Compound & System & Functional & Remark & Result \\
\hline
elementary step *SiO → *O + *Si on the Al/Ni-terminated (110) surface of NiAl & - & rev-vdW-DF2 & - & O–Si distance in the transition state, breaking bond 2.88 Å; absolute value of the transition-state imaginary frequency, frozen slab 158 cm⁻¹; transition-state net Bader charge of the adsorbate -1.45 e; ZPE correction to Ea,fwd -0.02 eV \\
bare Ru(0001) slab & reaction [C6H6N]* + RuCpEt(CO)2 → [C6H6N]Ru(C5H5)Et(CO)* + CO (RuCpEt(CO)2 = dicarbonyl(cyclopentadienyl)(ethyl)ruthenium) at a full inhibitor layer of aniline (bound by aniline → C6H6N* + ½ H2; 1.9 per nm²), cell footprint 1.57 nm² & r2SCAN+rVV10 & - & Ru–N distance between the reacting atoms in the transition state 2.25 Å; Ru–C distance between the reacting atoms in the transition state 2.63 Å \\
a 4-atom Ir cluster on hydroxylated α-Al2O3(0001), with 15.3 bridging OH per nm² & lowest form found, unreacted with the surface & r2SCAN+rVV10 & this method missed its lab check & energy released per atom when isolated adatoms aggregate into the cluster (positive if exothermic) 2.65 eV; E_(N−1) + E1 − EN (adsorbed clusters and isolated adatom) 3.96 eV; per-atom energy with the bulk metal as zero 3.52 eV; binding energy per atom relative to free atoms (positive = bound) 4.06 eV; fragmentation energy, N → 2 + 2 atoms, both fragments adsorbed 4.06 eV \\
CH2C(O)CH2O + O → CH2C(O)CHO + OH reaction with all species adsorbed on Cu(111) & - & RPBE//rev-vdW-DF2 & not checked against measurements & ΔEr (each adsorbed species calculated separately) -0.51 eV \\
oxidation of the Si–Si bond in the silicon cluster model SiH(SiH3)2-SiH3 by ClO⁻ in aqueous solution & one-step oxidation pathway at c_etchant = 1 M, model with 3 additional explicit H₂O & ωB97M-V/SMD//B3LYP-D4 & this method missed its lab check & electronic energy change on forming the reactant complex from the isolated reactants -33.0 kJ/mol; electronic energy of the transition state relative to the separated reactants (2 Si-O bonds form, Si-Si breaks and O-Cl breaks) -5.9 kJ/mol; electronic energy of the product complex relative to the isolated reactants -515.8 kJ/mol \\
wurtzite ZnO & (0001) film at +3% biaxial strain & PBEsol & not checked against measurements & piezoelectrically stiffened longitudinal sound velocity along the c axis 5.80 km/s \\
the aqueous equilibrium [Ce(H2O)8]³⁺ + C6H4O2²⁻ ⇌ [Ce(C6H4O2)(H2O)6]⁺ + 2 H2O & ligand, in any protonation state: catecholate & r2SCAN-D4/SMD//B3LYP-D4 with 12 explicit outer waters & the same calculation in ωB97M-V/SMD missed its lab check; the method's mean absolute error on like measurements is 1.9 log units; Ce's f orbital was held fixed, which can move it by several kJ/mol & log stability constant (log₁₀ K) at 25 °C 13.9 \\
gaseous FeF3⁻ & quintet, anion of: iron trifluoride & ωB97X-D3(BJ) & - & zero-point energy correction 0.128 eV \\
magnesium oxide (MgO) & P on the Mg site, q = +3, n_def = 1 × 10²⁰ cm⁻³, no scattering by free carriers & r2SCAN + T-matrix and Boltzmann transport & this method missed its lab check on dopants that give free carriers; the defect's scattering is probably a little low & lattice thermal conductivity reduction at 300 K 22 %; additional thermal resistivity at 300 K 5.2 m K/kW \\
H at an interstitial site in amorphous In-Ga oxide (In:Ga = 1:2 at. ratio) & Δμ = 0 relative to ½H2, EF = CBM, sample 1 with 180 atoms & DD-PBE0 & a learned potential made the glass; not checked against measurements; includes a lasting rearrangement of the glass & formation energy at the energetically preferred site for a hydroxyl beside a pair of trapped electrons, net charge -1 -0.68 eV \\
GaN (wurtzite), Ca content 25% and Sn content 25% of cation sites & σ = 0, single SQS configuration, Ga24Ca12Sn12N48 & HSE06 & the same calculation in r2SCAN+rVV10 missed its lab check & ε∞,⊥ 5.58; electronic contribution-only relative permittivity ε∞,33, 3 ∥ c 5.69 \\
3C-silicon carbide & H-vacancy pair (H_{i}–V_{C}), 3C polytype, charge state 0, S = 1/2, approximately C_2v symmetry & PBEsol on HSE06 geometries & another electronic state than HSE06's & spin population summed over all C atoms 0.25 electrons; spin population summed over all H atoms 0.01 electrons; spin population summed over all Si atoms 0.74 electrons \\
the aqueous oxidation of the Ge-H bond of GeH(SiH3)F-H (a cluster model of SiGe) by HO2⁻ & 3 further explicit waters, etchant at 1 mol/L, multistep oxidation & r2SCAN-D4/SMD//B3LYP-D4 & this method missed its lab check & ΔG(separated reactants → reactant complex) at 25 °C 17.1 kJ/mol; Gibbs energy of the addition intermediate at 25 °C measured from the isolated reactants -19.0 kJ/mol; TS2 free energy relative to the sum of the isolated reactants (H-O forms as Ge-H and O-O break with H transfer, T = 25 °C) 50.6 kJ/mol; product-complex free energy at 25 °C, referenced to the free reactants -384.3 kJ/mol \\
Re(0001) with a terrace F coverage of 3.8 nm⁻² & etch step *ReF5 + *F → ReF6(g) (the Re is an adatom, and takes F from the terrace), simulation cell with a 1.05 nm² cross-section parallel to the surface & RPBE//r2SCAN+rVV10 & not checked against measurements; the open-shell product is less sure & net reaction energy after product desorption 1.10 eV \\
low-density amorphous InGaZnO4 (5.53 g/cm³) & Ga atom (bonded to 4 O at 1.83 to 1.86 Å) (the higher in coupling of 2 such), defect-free, melt-quenched sample 4 & HSE06 on r2SCAN geometries & such values missed their lab check; a learned potential made the glass & NQCC C_Q for Ga-71 18.7 MHz \\
gas-phase dissociative ionization e⁻ + ZnEtCl → ZnCl + C2H5⁺ + 2 e⁻ & - & ωB97M-V//ωB97X-D3(BJ) & not checked against measurements & reaction threshold energy from thermochemistry at 0 K 10.95 eV \\